SrLaRh4 in F-43m; r2SCAN; magnetization M 0.00 μB/atom
BaLuZn2Ge2 in P-3m1; r2SCAN; magnetization M 0.00 μB/atom
InAlSiO4 in P6_3; r2SCANh; magnetization M 0.00 μB/atom
MgPt2Bi3 in R3m; r2SCAN; magnetization M 0.00 μB/atom
LiNb2S4 in P-3m1; r2SCAN; magnetization M 0.00 μB/atom
KAu(IO3)4 in C2; r2SCAN; magnetization M 0.00 μB/atom
SrCa3Pd in Aem2; r2SCAN; magnetization M 0.00 μB/atom
LiCuAl in P63/mmc; PBEsol; magnetization M 0.00 μB/atom